Relaxed structures from a DFT study of the recoil ejection of Cl from the surface of hydroxylated α-Al2O3(0001), with 15.3 bridging OH per nm², then modified (added HCl: 0.7 per nm²)

They can include metastable forms, forms that only their symmetry keeps from distorting, and reference structures, such as a clean host or a free molecule. Many lattices were held, and may come from another functional. Learned potentials proposed many of the starting structures, and made any amorphous part.

A slab (49 Al, 1 Cl, 22 H and 84 O atoms), relaxed in r2SCAN with the first 35 atoms held:
156
Lattice="12.5758 0 0 -6.2879 10.891 0 0 0 23.2" pbc="T T F"
Al 0.001 0 2
Al 8.085 1.556 2
Al 3.594 3.112 2
Al -0.897 4.668 2
Al 7.187 6.224 2
Al 2.696 7.78 2
Al -1.796 9.335 2
O 11.002 0.59 2.137
O 1.299 1.069 2.137
O 3.871 1.453 2.137
O 6.511 2.146 2.137
O 9.383 2.625 2.137
O -0.621 3.009 2.137
O 2.019 3.702 2.137
O 4.892 4.181 2.137
O 7.464 4.565 2.137
O -2.472 5.258 2.137
O 0.401 5.737 2.137
O 2.972 6.121 2.137
O 5.612 6.814 2.137
O -4.091 7.293 2.137
O -1.519 7.677 2.137
O 1.121 8.369 2.137
O 3.994 8.848 2.137
O 6.565 9.233 2.137
O -3.37 9.925 2.137
O -0.498 10.404 2.137
O 2.074 10.789 2.137
Al 5.391 1.038 3.002
Al 0.899 2.594 3.002
Al 8.984 4.149 3.002
Al 4.492 5.705 3.002
Al 0.001 7.261 3.002
Al -4.491 8.817 3.002
Al 3.594 10.373 3.002
Al 2.696 0.519 3.278
Al 10.782 2.075 3.276
Al 6.287 3.632 3.275
Al 1.797 5.187 3.277
Al -2.694 6.743 3.279
Al 5.391 8.298 3.277
Al 0.898 9.852 3.278
O 4.278 0.065 4.28
O 6.789 0.562 4.28
O 9.599 0.935 4.278
O -0.216 1.62 4.28
O 2.297 2.114 4.274
O 5.109 2.488 4.281
O 7.87 3.176 4.279
O 10.38 3.669 4.28
O 0.613 4.043 4.276
O 3.374 4.734 4.273
O 5.892 5.227 4.275
O 8.697 5.598 4.28
O -1.115 6.288 4.28
O 1.397 6.784 4.276
O 4.206 7.158 4.276
O 6.972 7.844 4.278
O -3.092 8.337 4.279
O -0.284 8.713 4.278
O 2.479 9.402 4.28
O 4.993 9.895 4.277
O -4.774 10.267 4.277
Al 8.088 1.555 5.137
Al 3.587 3.111 5.151
Al -0.895 4.666 5.153
Al 7.185 6.225 5.156
Al 2.692 7.778 5.154
Al -1.795 9.334 5.156
Al -6.283 10.888 5.154
Al 5.386 1.039 5.615
Al 0.896 2.591 5.612
Al 8.984 4.152 5.604
Al 4.482 5.717 5.602
Al -0.004 7.26 5.613
Al -4.491 8.814 5.615
Al 3.598 10.366 5.608
O 4.686 4.078 6.437
O 8.357 0.114 6.456
O 11.187 0.477 6.466
O 1.115 0.961 6.468
O 3.869 1.677 6.463
O 6.709 2.048 6.483
O 9.193 2.521 6.483
O -0.625 3.231 6.464
O 2.2 3.584 6.467
O 7.461 4.771 6.468
O -2.289 5.143 6.469
O 0.215 5.628 6.465
O 2.966 6.345 6.459
O 5.8 6.699 6.459
O 8.3 7.177 6.47
O -1.521 7.901 6.468
O 1.302 8.256 6.47
O 3.808 8.74 6.466
O 6.564 9.453 6.464
O -3.185 9.811 6.47
O -0.679 10.302 6.471
Al 6.234 3.655 7.338
Al 2.699 0.517 7.4
Al 10.798 2.071 7.395
Al 1.801 5.18 7.393
Al -2.691 6.739 7.401
Al 5.393 8.291 7.394
Al 0.896 9.843 7.403
Al 12.559 0.014 7.727
Al 8.091 1.526 7.686
Al 3.576 3.124 7.732
Al -0.914 4.69 7.724
Al 7.166 6.236 7.737
Al 2.674 7.794 7.727
Al -1.82 9.354 7.731
O 6.952 0.473 8.613
O 9.616 1.1 8.561
O -0.418 1.542 8.625
O 2.457 1.998 8.619
O 5.143 2.681 8.551
O 7.786 3.126 8.65
O -2.055 3.561 8.605
H 8.548 3.765 8.616
O 0.62 4.209 8.57
O 3.173 4.654 8.612
O 6.046 5.091 8.565
H 3.926 5.273 8.647
O 8.711 5.75 8.57
O -1.316 6.209 8.625
O 1.547 6.664 8.609
O 4.216 7.323 8.566
O 6.764 7.76 8.626
O -2.946 8.218 8.61
O -0.278 8.895 8.579
O 2.272 9.321 8.622
O 5.142 9.777 8.61
O -4.767 10.437 8.573
O -2.217 10.878 8.625
H 4.819 0.611 8.667
H 0.337 2.158 8.664
H -0.56 6.823 8.663
H 7.518 8.377 8.664
H 3.033 9.928 8.658
H 7.268 0.219 9.487
H 9.806 1.257 9.489
H 2.825 1.735 9.47
H 5.312 2.884 9.491
H -1.712 3.298 9.467
H 0.804 4.427 9.487
H 6.167 4.862 9.504
H 8.85 5.947 9.501
H 1.912 6.389 9.457
H 4.401 7.519 9.487
H -2.598 7.946 9.466
H -0.107 9.111 9.499
H 5.505 9.497 9.457
H -4.589 10.663 9.489
H 7.407 3.156 9.645
Cl 6.627 3.435 11.193
